Hf2ZrCrN2 [Amm2] by PET-OMat-S (machine-learned potential) => highest zone-center phonon frequency of the computed cell 562.8 1/cm
GaZrN2 [C2/m] by DFT-PBEsol (remark: doubtful: the k-mesh, or the interpolation on it, may be too coarse) => highest zone-center phonon frequency of the computed cell 585.9 1/cm
VAu5 [P2/m], -0.75% biaxial strain in the (001) plane by SevenNet-l3i5 (machine-learned potential) => highest zone-center phonon frequency of the computed cell 163.4 1/cm, strain-induced change in total energy 0.509 meV atom⁻¹, mean biaxial stress (tension positive) -0.653 GPa
TaNbCo2Ge2 [P-4m2, No. 115] by DFT-r2SCAN => highest zone-center phonon frequency of the computed cell 315.7 1/cm
Zr2Te3SeCl4 [Cm] by rVV10 => highest zone-center phonon frequency of the computed cell 264.6 1/cm, ZrSe2Cl2–ZrTe2Cl2 mixing energy (C2/m endmembers as reference) -5.900 meV atom⁻¹
FeO [Cmcm, No. 63] by MACE-MPA-0 (machine-learned potential) (remark: doubtful) => highest zone-center phonon frequency of the computed cell 410.1 1/cm
NiAlIn [F-43m, No. 216] by DFT-r2SCAN => highest zone-center phonon frequency of the computed cell 254.3 1/cm, NiIn2–NiAl2 mixing energy (Fm-3m endmembers as reference) 68.73 meV atom⁻¹
ordered Sn0.25Ge0.75O2 [R-3, No. 148] by DFT-HSE06 => highest zone-center phonon frequency of the computed cell 761.9 1/cm
chalcopyrite AgAlS2 by DFT-PBEsol => highest zone-center phonon frequency of the computed cell 435.3 1/cm
ordered Sc0.5Al0.5N [Cmmm, No. 65] by optPBE-vdW => highest zone-center phonon frequency of the computed cell 763.9 1/cm
cubic In2Ge2O7 by DFT-PBEsol => highest zone-center phonon frequency of the computed cell 784.6 1/cm
Al2GaAs3 [R3] by DFT-PBEsol => highest zone-center phonon frequency of the computed cell 353.9 1/cm
InGa3As2P2 [Amm2, No. 38] by DFT-PBEsol => highest zone-center phonon frequency of the computed cell 338.0 1/cm
HfZr2GeO8 [I-42m] by DFT-PBEsol => highest zone-center phonon frequency of the computed cell 738.3 1/cm, Zr3GeO8–Hf3GeO8 mixing energy (I-42m endmembers as reference) -1.446 meV atom⁻¹
SiGeO4 [I-4] by DFT-r2SCAN => highest zone-center phonon frequency of the computed cell 1110 1/cm, SiO2–GeO2 mixing energy (I-42d endmembers as reference) 10.82 meV atom⁻¹
ScGe2SbSe2S3 [Cm, No. 8] by DFT-r2SCAN => highest zone-center phonon frequency of the computed cell 303.6 1/cm